Within RPBE on r2SCAN geometries, vacancy-assisted antimony migration in hexagonal TaSi₂ (space group P6₂22) (on Si's site, paired with a vacancy of Si) (remark: the same calculation in r2SCAN missed its lab check) is found to have an activation energy of diffusion at a fixed vacancy concentration of 0.51 eV.
The reaction Si-O + CH3OH → Si-OCH3 + H-O of one molecule with one Si-O bond in SiCO glass without hydrogen (carbon content 9 at.%, represented by Si₄₂C₁₀O₆₄) (at one 1.63 Å bond picked as typical, with the attacked Si bonded to 4 O, and the leaving O to 2 Si at an angle of 134° to the bond, in the product) was studied in r2SCAN+rVV10 (remark: the glass is a bond-switching model), where its distance from the attacked Si to the leaving O equals 2.16 Å, its distance from the attacked Si to the molecule's O equals 1.65 Å, its distance from the molecule's O to the transferred H equals 2.50 Å and its distance from the leaving O to the transferred H equals 0.98 Å.